Computed values

Experimentally, GaNdO3 (Pnma) has a density of 7.561 g/cm³ (perovskite, from unit-cell volume).
Q: What does r²SCAN give for orthorhombic GaNdO3?
A: The density ρ is 7.52 g/cm3 and the decomposition energy (negative if stable) is -1 meV atom⁻¹.

Q: What does r²SCAN give for La(HCO2)3 (R3m, no. 160)?
A: The density ρ is 3.28 g/cm3, the decomposition energy (negative if stable) is 123 meV atom⁻¹ and the E_coh per atom is 5.47 eV atom⁻¹.

Q: What does r²SCAN give for CdSb2O6 (P-31m)?
A: The density ρ is 6.47 g/cm3, the decomposition energy (negative if stable) is -49 meV atom⁻¹ and the E_coh per atom is 4.09 eV atom⁻¹.

Task: estimate the r²SCAN result for ZnAgZr (P63/mmc, no. 194).
Answer: density ρ 8.31 g/cm3, decomposition energy (negative if stable) 41 meV atom⁻¹, E_coh per atom 3.53 eV atom⁻¹ and D(E_F) 0.46 per eV per atom

Task: estimate the r²SCAN result for Ga6Si5 (R-3c, no. 167).
Answer: density ρ 4.47 g/cm3, decomposition energy (negative if stable) 155 meV atom⁻¹ and E_coh per atom 3.52 eV atom⁻¹

Q: What does r2SCAN+rVV10 give for OsY4Te (Pnma, no. 62)?
A: The density ρ is 7.05 g/cm3, the decomposition energy (negative if stable) is 4 meV atom⁻¹, the E_coh per atom is 5.42 eV atom⁻¹ and the D(E_F) is 0.72 per eV per atom.

Q: What does revTPSS give for Pd2LaGe3 (I4/mmm, no. 139)?
A: The density ρ is 8.18 g/cm3 and the D(E_F) is 0.52 per eV per atom.

Task: estimate the r2SCAN+rVV10 result for MgCdZn2Te4 (I-4).
Answer: density ρ 5.22 g/cm3, decomposition energy (negative if stable) 10 meV atom⁻¹ and E_coh per atom 2.71 eV atom⁻¹